At the r2SCAN level, Nb1 Sb1 Si1 (P4/nmm, No. 129) shows an interband ε2 (0.5 eV) of 13, an interband ε2 (0.75 eV) of 14, an interband ε2 (1 eV) of 15, an interband ε2 (1.25 eV) of 13, an interband ε2 (1.5 eV) of 13 and an interband ε2 (2 eV) of 16.
At the r2SCAN level, Al1 Mo1 Si1 (P3212, No. 153) shows a quadrupole coupling size (Al) of 7.76 MHz, a highest NQR line (Al) of 2.33 MHz, a field gradient Vzz (Si) of -1.97 ×10²¹ V/m² and a field gradient's asymmetry (Si) of 0.01.
At the r2SCAN+rVV10 level, Ba2 Ge2 Ir1 Ru1 (P-4m2, No. 115) shows a states at the Fermi level per eV per atom of its element (Ba 5d) of 0.85, a states at the Fermi level per eV per atom of its element (Ru 4d) of 0.48, a states at the Fermi level per eV per atom of its element (Ir 5d) of 0.26, a states at the Fermi level per eV per atom of its element (Ge 4s) of 0.016 and a states at the Fermi level per eV per atom of its element (Ge 4p) of 0.21.
At the r2SCAN level, titania (TiO2) (Pbcn, No. 60) shows a formation energy of -3.3 eV per atom. When TiO2 (phase not stated) is measured, the formation enthalpy is -218 kcal/mol (291 K, crystalline).
According to r2SCAN, Ag8AuIn2 (C2/m) has an interband ε2 (3 eV) of 5.0 and an interband ε2 (5 eV) of 3.3.
According to r2SCAN, B1 K2 Li1 O3 (C2, No. 5) has a bulk modulus of 49 GPa.
At the r2SCAN level, Rh2 Ta1 Y1 (P4/mmm, No. 123) shows a resistivity times mean free path along worst axis of 27.2 ×10⁻¹⁶ Ω m².
At the HSE06 level, cadmium telluride (CdTe) (R-3m, No. 166) shows a computed band gap of 1.7 eV. Experimentally, CdTe (F-43m) has a band gap of 1.56 eV (bulk).